Calculated properties

Calculations on interstitial N paired with Ru substituting for Cu in Cu in Fm$\bar{3}$m (108-site supercell, 4.08 Å apart, sharing 1 host neighbour, N beside 6 Cu) with r²SCAN (remark: not checked against measurements; may not be converged with the k-mesh) yield an E$_b$ (positive if bound) of 0.018 eV.